Relaxed structures from a DFT study of B on Ga's site at the threading edge (a-type) dislocation in GaN (P63mc)

They can include metastable forms and reference structures, such as a clean host or a free molecule. Learned potentials proposed many of the starting structures, and made any amorphous part.

The defect in the dipole's cell (BGa339N340), relaxed in r2SCAN:
680
Lattice="27.1054 0 -0.0001 1.511 27.6512 -0.0001 0 0 10.3674" pbc="T T T"
Ga 16.192 1.614 -0.001
Ga 22.857 1.604 -0.001
Ga 12.825 1.769 0
Ga 26.243 1.754 0
Ga 2.551 1.936 0
Ga 9.429 1.946 0
Ga 4.118 4.736 0.002
Ga 7.868 4.753 0.002
Ga 19.524 7.028 -0.001
Ga 17.992 9.847 0.001
Ga 21.074 9.795 0.002
Ga 24.147 9.89 0.001
Ga 14.918 9.955 0.003
Ga 11.9 10.135 0.002
Ga 27.187 10.054 0.003
Ga 19.57 12.62 0.001
Ga 22.529 12.64 0.001
Ga 16.515 12.707 0.006
Ga 25.57 12.777 0.006
Ga 13.513 12.901 0.003
Ga 1.433 13.059 0.002
Ga 10.532 13.126 0.002
Ga 4.447 13.266 0.001
Ga 7.514 13.287 0.001
Ga 18.136 15.436 0.004
Ga 23.937 15.477 0.004
Ga 15.124 15.663 0
Ga 26.936 15.764 0
Ga 12.101 15.862 0.003
Ga 2.875 15.97 0.002
Ga 9.053 16.013 0.003
Ga 5.963 16.054 0.002
Ga 19.671 18.004 0.004
Ga 22.392 18.02 0.004
Ga 16.747 18.415 0.006
Ga 25.312 18.474 0.006
Ga 13.711 18.602 0.004
Ga 1.26 18.679 0.004
Ga 10.629 18.744 0.004
Ga 4.372 18.792 0.003
Ga 7.507 18.813 0.003
Ga 15.58 21.283 -0.001
Ga 26.494 21.328 -0.001
Ga 12.343 21.445 0
Ga 2.65 21.485 0
Ga 9.119 21.539 0.001
Ga 5.89 21.555 0.001
Ga 21.031 23.683 0.004
Ga 17.535 23.88 0.004
Ga 24.536 23.898 0.004
Ga 14.148 24.074 0
Ga 27.943 24.097 0
Ga 4.194 24.241 0
Ga 10.811 24.225 0
Ga 7.506 24.283 0
Ga 22.716 26.489 -0.001
Ga 15.947 26.656 0.001
Ga 26.133 26.66 0.001
Ga 2.438 26.841 0.001
Ga 12.558 26.837 0.001
Ga 5.832 26.993 -0.001
Ga 9.177 26.991 -0.001
N 21.038 15.294 1.632
N 17.981 9.833 1.946
N 21.077 9.791 1.947
N 24.166 9.875 1.945
N 14.909 9.962 1.95
N 11.88 10.149 1.947
N 27.208 10.059 1.945
N 3.034 10.378 1.926
N 8.943 10.42 1.926
N 5.987 10.651 1.903
N 19.533 12.57 1.93
N 22.566 12.591 1.93
N 16.508 12.712 1.946
N 25.578 12.781 1.944
N 13.513 12.919 1.947
N 1.432 13.068 1.94
N 10.535 13.137 1.941
N 4.436 13.294 1.932
N 7.527 13.315 1.932
N 18.053 15.438 1.931
N 24.016 15.479 1.93
N 15.097 15.684 1.945
N 26.961 15.78 1.941
N 12.095 15.88 1.945
N 2.878 15.988 1.941
N 9.06 16.031 1.943
N 5.967 16.068 1.942
N 19.571 18.096 1.906
N 22.489 18.113 1.906
N 16.697 18.439 1.943
N 25.359 18.495 1.941
N 13.689 18.62 1.946
N 1.28 18.693 1.945
N 4.38 18.799 1.947
N 7.51 18.819 1.948
N 10.625 18.756 1.948
N 18.595 21.14 1.926
N 23.458 21.16 1.926
N 15.495 21.298 1.95
N 26.576 21.338 1.949
N 19.521 1.534 1.964
N 16.195 1.59 1.965
N 22.855 1.577 1.965
N 12.822 1.747 1.965
N 26.246 1.727 1.965
N 2.556 1.911 1.968
N 9.424 1.925 1.968
N 5.994 2.087 1.975
N 17.883 4.285 1.96
N 21.164 4.271 1.96
N 24.47 4.341 1.961
N 14.59 4.377 1.962
N 0.726 4.499 1.964
N 11.245 4.537 1.965
N 4.165 4.708 1.973
N 7.819 4.727 1.974
N 19.525 7.019 1.954
N 22.732 7.04 1.955
N 16.327 7.085 1.955
N 13.123 7.217 1.957
N 25.951 7.154 1.955
N 2.09 7.364 1.954
N 9.894 7.415 1.955
N 5.21 7.797 1.953
N 6.78 7.808 1.953
N 12.318 21.446 1.953
N 2.675 21.481 1.953
N 5.897 21.549 1.954
N 9.115 21.536 1.954
N 21.031 23.632 1.981
N 17.519 23.877 1.969
N 24.551 23.891 1.968
N 14.14 24.06 1.962
N 27.952 24.078 1.961
N 4.196 24.222 1.961
N 10.81 24.21 1.961
N 7.506 24.267 1.961
N 19.353 26.459 1.97
N 22.712 26.459 1.97
N 15.945 26.634 1.966
N 26.136 26.633 1.966
N 2.439 26.813 1.964
N 12.557 26.814 1.965
N 5.829 26.967 1.967
N 9.18 26.967 1.967
Ga 19.554 14.404 2.512
Ga 22.533 14.423 2.512
Ga 21.036 17.042 2.499
Ga 19.916 19.914 2.494
Ga 22.14 19.93 2.492
Ga 17.852 0.672 2.591
Ga 21.191 0.671 2.591
Ga 14.476 0.825 2.592
Ga 24.581 0.822 2.592
Ga 0.884 1 2.594
Ga 11.088 1.004 2.594
Ga 4.306 1.171 2.591
Ga 7.681 1.172 2.591
Ga 16.22 3.441 2.592
Ga 19.521 3.384 2.592
Ga 22.829 3.426 2.592
Ga 12.885 3.59 2.592
Ga 26.182 3.567 2.593
Ga 2.479 3.752 2.597
Ga 9.501 3.769 2.597
Ga 5.994 3.967 2.598
Ga 17.91 6.13 2.593
Ga 21.135 6.114 2.592
Ga 14.69 6.223 2.592
Ga 24.371 6.183 2.592
Ga 0.524 6.337 2.591
Ga 11.452 6.38 2.592
Ga 3.816 6.533 2.593
Ga 8.176 6.554 2.594
Ga 16.408 8.928 2.595
Ga 19.52 8.859 2.594
Ga 22.649 8.879 2.595
Ga 25.75 8.991 2.596
Ga 13.327 9.062 2.597
Ga 1.697 9.19 2.598
Ga 10.293 9.248 2.598
Ga 4.61 9.555 2.591
Ga 7.378 9.571 2.591
Ga 21.057 11.617 2.598
Ga 17.99 11.665 2.596
Ga 24.121 11.706 2.596
Ga 14.95 11.804 2.596
Ga 27.147 11.9 2.595
Ga 11.95 12 2.594
Ga 3.004 12.199 2.594
Ga 8.974 12.242 2.593
Ga 5.987 12.408 2.593
Ga 16.515 14.542 2.596
Ga 25.566 14.609 2.595
Ga 13.535 14.768 2.592
Ga 1.427 14.899 2.592
Ga 10.535 14.97 2.593
Ga 4.441 15.098 2.594
Ga 7.507 15.12 2.595
Ga 18.058 17.247 2.597
Ga 24.012 17.287 2.596
Ga 15.135 17.53 2.592
Ga 26.932 17.616 2.592
Ga 12.119 17.718 2.593
Ga 2.857 17.811 2.594
Ga 5.951 17.889 2.594
Ga 9.054 17.855 2.594
Ga 16.986 20.26 2.587
Ga 25.077 20.309 2.587
Ga 13.862 20.452 2.587
Ga 28.218 20.516 2.588
Ga 4.305 20.627 2.59
Ga 7.504 20.649 2.591
Ga 10.693 20.587 2.59
Ga 19.163 22.899 2.59
Ga 22.901 22.917 2.589
Ga 15.766 23.116 2.585
Ga 26.313 23.152 2.586
Ga 2.559 23.309 2.588
Ga 12.436 23.278 2.588
Ga 5.863 23.383 2.59
Ga 9.145 23.371 2.59
Ga 21.031 25.538 2.588
Ga 17.603 25.713 2.59
Ga 24.468 25.724 2.59
Ga 14.209 25.894 2.591
Ga 27.881 25.909 2.591
Ga 4.165 26.061 2.591
Ga 7.505 26.111 2.591
Ga 10.839 26.051 2.591
N 21.038 16.993 4.43
N 17.914 6.133 4.547
N 21.128 6.119 4.546
N 14.715 6.222 4.546
N 24.346 6.186 4.545
N 0.443 6.327 4.542
N 11.537 6.366 4.543
N 3.559 6.492 4.523
N 8.438 6.511 4.524
N 16.41 8.916 4.54
N 19.517 8.851 4.539
N 22.642 8.871 4.538
N 13.345 9.045 4.539
N 25.735 8.977 4.537
N 1.659 9.169 4.534
N 10.335 9.225 4.535
N 4.538 9.54 4.504
N 7.453 9.556 4.504
N 17.978 11.645 4.537
N 21.056 11.606 4.538
N 24.131 11.686 4.536
N 14.943 11.786 4.537
N 27.154 11.884 4.535
N 11.946 11.98 4.538
N 3.001 12.194 4.525
N 8.98 12.236 4.526
N 5.988 12.372 4.514
N 19.517 14.361 4.461
N 22.571 14.382 4.461
N 16.505 14.53 4.535
N 25.579 14.598 4.534
N 13.526 14.749 4.538
N 1.435 14.89 4.533
N 10.527 14.959 4.535
N 4.449 15.083 4.53
N 7.5 15.104 4.53
N 18.085 17.241 4.525
N 23.989 17.283 4.524
N 15.152 17.517 4.538
N 26.917 17.609 4.535
N 12.123 17.708 4.541
N 2.853 17.804 4.538
N 9.05 17.847 4.539
N 5.948 17.884 4.538
N 20.246 19.84 4.547
N 21.815 19.85 4.546
N 17.135 20.248 4.544
N 24.932 20.301 4.543
N 13.907 20.449 4.548
N 28.175 20.518 4.547
N 4.291 20.632 4.546
N 10.704 20.588 4.547
N 7.502 20.653 4.546
N 17.848 0.696 4.559
N 21.195 0.696 4.559
N 14.475 0.849 4.557
N 24.581 0.85 4.556
N 0.883 1.029 4.558
N 11.089 1.028 4.559
N 4.31 1.204 4.563
N 7.676 1.204 4.563
N 19.52 3.398 4.553
N 22.827 3.444 4.553
N 16.22 3.456 4.554
N 12.893 3.604 4.554
N 26.174 3.586 4.554
N 2.466 3.767 4.562
N 9.515 3.78 4.562
N 5.995 4.027 4.574
N 19.21 22.927 4.563
N 22.856 22.946 4.562
N 15.786 23.127 4.556
N 26.294 23.167 4.555
N 2.552 23.328 4.553
N 12.441 23.292 4.553
N 5.861 23.399 4.552
N 9.145 23.385 4.552
N 21.032 25.572 4.565
N 17.607 25.734 4.559
N 24.464 25.749 4.559
N 14.211 25.917 4.557
N 27.879 25.937 4.556
N 4.167 26.09 4.557
N 7.505 26.133 4.556
N 10.835 26.076 4.557
Ga 4.884 7.715 5.088
Ga 7.111 7.731 5.089
Ga 16.192 1.613 5.183
Ga 19.521 1.555 5.182
Ga 22.857 1.604 5.183
Ga 12.824 1.769 5.184
Ga 26.244 1.754 5.184
Ga 2.552 1.935 5.184
Ga 9.429 1.946 5.184
Ga 5.994 2.121 5.181
Ga 17.884 4.298 5.182
Ga 21.162 4.285 5.182
Ga 14.596 4.389 5.181
Ga 24.463 4.358 5.181
Ga 0.706 4.512 5.179
Ga 11.266 4.546 5.178
Ga 4.119 4.736 5.185
Ga 7.868 4.753 5.186
Ga 19.523 7.022 5.183
Ga 22.718 7.044 5.182
Ga 16.338 7.085 5.182
Ga 13.17 7.214 5.18
Ga 25.906 7.154 5.181
Ga 1.943 7.354 5.181
Ga 10.044 7.402 5.181
Ga 17.979 9.822 5.187
Ga 21.074 9.785 5.185
Ga 14.914 9.95 5.186
Ga 24.16 9.864 5.188
Ga 27.192 10.049 5.186
Ga 11.898 10.134 5.186
Ga 3.011 10.377 5.181
Ga 8.969 10.417 5.181
Ga 5.989 10.576 5.169
Ga 19.524 12.574 5.18
Ga 22.574 12.595 5.18
Ga 16.5 12.698 5.186
Ga 25.585 12.768 5.185
Ga 13.505 12.9 5.186
Ga 1.44 13.059 5.184
Ga 10.529 13.126 5.185
Ga 4.45 13.267 5.184
Ga 7.514 13.287 5.184
Ga 21.038 15.259 5.162
Ga 18.075 15.413 5.178
Ga 23.997 15.456 5.178
Ga 15.091 15.666 5.187
Ga 26.969 15.768 5.187
Ga 12.088 15.864 5.187
Ga 2.888 15.972 5.187
Ga 9.049 16.014 5.187
Ga 5.967 16.055 5.186
Ga 19.663 18.069 5.176
Ga 22.4 18.085 5.176
Ga 16.738 18.417 5.188
Ga 25.322 18.476 5.188
Ga 13.706 18.605 5.188
Ga 1.265 18.682 5.188
Ga 10.627 18.746 5.188
Ga 4.374 18.794 5.187
Ga 7.507 18.814 5.187
Ga 18.855 21.099 5.184
Ga 23.204 21.121 5.183
Ga 15.579 21.284 5.182
Ga 26.495 21.33 5.182
Ga 12.342 21.446 5.184
Ga 2.651 21.486 5.184
Ga 9.118 21.54 5.185
Ga 5.89 21.556 5.184
Ga 21.031 23.691 5.187
Ga 17.532 23.889 5.188
Ga 24.539 23.907 5.188
Ga 14.148 24.075 5.184
Ga 27.944 24.098 5.184
Ga 4.194 24.241 5.183
Ga 10.81 24.226 5.183
Ga 7.506 24.283 5.184
Ga 19.348 26.49 5.182
Ga 22.717 26.492 5.182
Ga 15.945 26.658 5.185
Ga 26.135 26.662 5.185
Ga 2.438 26.841 5.184
Ga 12.557 26.837 5.184
Ga 5.833 26.992 5.183
Ga 9.176 26.991 5.183
N 19.522 1.534 7.148
N 16.195 1.59 7.149
N 22.855 1.577 7.149
N 12.822 1.747 7.149
N 26.246 1.727 7.149
N 17.883 4.285 7.144
N 21.164 4.271 7.144
N 24.47 4.341 7.145
N 14.59 4.377 7.146
N 0.726 4.499 7.149
N 11.245 4.536 7.149
N 19.525 7.021 7.139
N 22.732 7.042 7.139
N 16.327 7.086 7.141
N 13.123 7.217 7.141
N 25.95 7.155 7.141
N 2.09 7.363 7.138
N 9.894 7.415 7.139
N 5.21 7.797 7.137
N 6.78 7.808 7.138
N 17.983 9.835 7.134
N 21.077 9.794 7.128
N 24.164 9.877 7.133
N 14.909 9.961 7.133
N 11.88 10.149 7.131
N 27.208 10.059 7.129
N 3.033 10.378 7.11
N 8.943 10.42 7.11
N 5.987 10.651 7.086
N 19.531 12.6 7.129
N 22.568 12.62 7.129
N 16.505 12.709 7.126
N 25.58 12.778 7.123
N 13.513 12.919 7.131
N 1.432 13.069 7.123
N 10.535 13.137 7.124
N 4.436 13.294 7.116
N 7.526 13.315 7.116
N 21.037 15.298 7.065
N 18.073 15.417 7.122
N 23.996 15.459 7.121
N 15.099 15.685 7.132
N 26.958 15.781 7.129
N 12.097 15.879 7.13
N 2.877 15.988 7.126
N 9.061 16.031 7.127
N 5.967 16.068 7.127
N 19.595 18.078 7.101
N 22.465 18.094 7.1
N 16.699 18.439 7.123
N 25.357 18.494 7.122
N 13.691 18.62 7.13
N 1.278 18.692 7.129
N 4.379 18.799 7.131
N 7.51 18.819 7.132
N 10.626 18.756 7.132
N 18.594 21.138 7.115
N 23.459 21.158 7.114
N 15.495 21.297 7.133
N 26.575 21.337 7.132
N 12.318 21.446 7.137
N 2.675 21.481 7.137
N 5.897 21.549 7.138
N 9.115 21.536 7.138
N 14.14 24.06 7.145
N 27.951 24.078 7.145
N 4.196 24.221 7.145
N 10.81 24.21 7.145
N 7.506 24.267 7.145
N 26.135 26.633 7.15
N 2.439 26.813 7.148
N 12.557 26.814 7.149
N 2.556 1.911 7.152
N 9.424 1.925 7.152
N 5.994 2.087 7.159
N 4.165 4.708 7.157
N 7.819 4.727 7.158
N 21.031 23.631 7.164
N 17.52 23.876 7.154
N 24.55 23.89 7.153
N 19.353 26.459 7.154
N 22.712 26.459 7.154
N 15.945 26.634 7.15
N 5.829 26.967 7.151
N 9.18 26.967 7.151
Ga 19.916 19.908 7.677
Ga 22.141 19.924 7.676
Ga 17.852 0.672 7.775
Ga 21.191 0.671 7.775
Ga 14.476 0.825 7.776
Ga 24.581 0.822 7.776
Ga 0.884 1 7.778
Ga 11.088 1.004 7.778
Ga 4.306 1.171 7.775
Ga 7.681 1.172 7.775
Ga 16.22 3.441 7.776
Ga 19.521 3.384 7.776
Ga 22.829 3.426 7.776
Ga 12.886 3.59 7.776
Ga 26.181 3.567 7.776
Ga 2.479 3.752 7.781
Ga 9.501 3.769 7.781
Ga 5.994 3.967 7.782
Ga 17.911 6.13 7.777
Ga 21.135 6.115 7.777
Ga 14.691 6.224 7.777
Ga 24.371 6.184 7.776
Ga 0.523 6.337 7.776
Ga 11.452 6.38 7.776
Ga 3.816 6.533 7.777
Ga 8.176 6.554 7.778
Ga 16.409 8.93 7.781
Ga 19.522 8.861 7.78
Ga 22.647 8.881 7.78
Ga 25.75 8.993 7.782
Ga 13.327 9.062 7.781
Ga 1.697 9.19 7.782
Ga 10.293 9.249 7.782
Ga 4.609 9.555 7.775
Ga 7.378 9.571 7.774
Ga 21.057 11.624 7.771
Ga 17.991 11.671 7.778
Ga 24.12 11.712 7.778
Ga 14.951 11.804 7.78
Ga 27.146 11.9 7.778
Ga 11.95 12.001 7.778
Ga 3.004 12.199 7.777
Ga 8.975 12.242 7.777
Ga 5.987 12.408 7.777
Ga 19.555 14.409 7.825
Ga 22.531 14.429 7.825
Ga 16.519 14.539 7.775
Ga 25.562 14.605 7.774
Ga 13.537 14.767 7.778
Ga 1.425 14.899 7.778
Ga 10.536 14.97 7.778
Ga 4.44 15.098 7.779
Ga 7.507 15.12 7.779
Ga 21.036 17.043 7.813
Ga 18.06 17.241 7.762
Ga 24.01 17.282 7.762
Ga 15.137 17.532 7.779
Ga 26.93 17.617 7.779
Ga 12.12 17.718 7.777
Ga 2.856 17.811 7.778
Ga 5.95 17.889 7.778
Ga 9.054 17.855 7.778
Ga 16.985 20.259 7.772
Ga 25.079 20.308 7.772
Ga 13.862 20.452 7.771
Ga 28.218 20.516 7.772
Ga 4.305 20.627 7.774
Ga 7.504 20.649 7.775
Ga 10.694 20.587 7.774
Ga 19.165 22.896 7.776
Ga 22.9 22.914 7.776
Ga 15.766 23.116 7.769
Ga 26.313 23.152 7.77
Ga 2.559 23.309 7.772
Ga 12.436 23.277 7.772
Ga 5.863 23.383 7.774
Ga 9.145 23.371 7.774
Ga 21.031 25.538 7.772
Ga 17.604 25.712 7.775
Ga 24.467 25.723 7.775
Ga 14.209 25.894 7.775
Ga 27.881 25.909 7.775
Ga 4.165 26.061 7.775
Ga 7.505 26.111 7.774
Ga 10.839 26.051 7.775
N 17.848 0.694 9.743
N 21.195 0.695 9.743
N 14.476 0.847 9.741
N 24.58 0.848 9.74
N 0.882 1.029 9.742
N 11.089 1.028 9.742
N 4.31 1.205 9.747
N 7.676 1.204 9.747
N 19.52 3.4 9.737
N 22.827 3.445 9.737
N 16.221 3.457 9.737
N 12.895 3.605 9.738
N 26.173 3.586 9.738
N 2.465 3.768 9.745
N 9.515 3.781 9.746
N 17.916 6.136 9.73
N 21.128 6.123 9.73
N 14.719 6.227 9.73
N 24.345 6.19 9.729
N 0.439 6.332 9.726
N 11.538 6.367 9.727
N 3.558 6.493 9.707
N 8.439 6.512 9.708
N 16.421 8.931 9.725
N 19.52 8.858 9.723
N 22.64 8.878 9.723
N 13.349 9.048 9.723
N 25.724 8.993 9.723
N 1.654 9.172 9.717
N 10.337 9.226 9.719
N 4.536 9.541 9.688
N 7.453 9.557 9.688
N 21.056 11.61 9.706
N 18.012 11.689 9.719
N 24.096 11.73 9.718
N 14.957 11.793 9.723
N 27.14 11.89 9.72
N 11.952 11.982 9.722
N 2.995 12.195 9.709
N 8.982 12.236 9.71
N 5.987 12.373 9.698
N 16.566 14.535 9.717
N 25.518 14.602 9.715
N 13.55 14.749 9.724
N 1.412 14.89 9.718
N 10.536 14.959 9.72
N 4.441 15.083 9.715
N 7.501 15.104 9.715
N 18.085 17.243 9.688
N 23.988 17.284 9.687
N 15.16 17.516 9.723
N 26.908 17.607 9.721
N 12.127 17.706 9.724
N 2.849 17.803 9.722
N 9.051 17.846 9.723
N 5.946 17.883 9.722
N 20.245 19.771 9.724
N 21.815 19.782 9.723
N 17.133 20.245 9.728
N 24.933 20.297 9.727
N 13.908 20.448 9.732
N 28.173 20.516 9.731
N 4.291 20.631 9.73
N 10.705 20.587 9.731
N 7.502 20.652 9.73
N 19.217 22.906 9.749
N 22.85 22.925 9.748
N 15.787 23.124 9.74
N 26.293 23.164 9.739
N 2.551 23.327 9.737
N 12.442 23.291 9.737
N 5.861 23.398 9.736
N 9.145 23.384 9.736
N 21.032 25.566 9.749
N 17.61 25.728 9.744
N 24.461 25.743 9.743
N 14.212 25.916 9.74
N 27.878 25.936 9.74
N 4.167 26.089 9.741
N 7.505 26.133 9.74
N 10.836 26.076 9.741
N 5.995 4.027 9.758
N 19.734 14.494 9.792
N 22.353 14.511 9.792
N 21.037 16.775 9.768
Ga 4.883 7.716 10.271
Ga 7.11 7.731 10.272
B 21.04 15.271 10.324
Ga 19.521 1.555 10.366
Ga 5.994 2.121 10.365
Ga 17.884 4.3 10.365
Ga 21.162 4.288 10.365
Ga 14.598 4.392 10.364
Ga 24.462 4.36 10.364
Ga 0.704 4.515 10.362
Ga 11.267 4.547 10.362
Ga 22.718 7.05 10.366
Ga 16.343 7.094 10.365
Ga 13.172 7.216 10.364
Ga 25.901 7.163 10.364
Ga 1.941 7.357 10.365
Ga 10.045 7.403 10.365
Ga 3.009 10.378 10.365
Ga 8.97 10.417 10.364
Ga 5.989 10.576 10.353
Ga 18.862 21.069 10.364
Ga 23.197 21.092 10.363
Ga 19.349 26.487 10.366
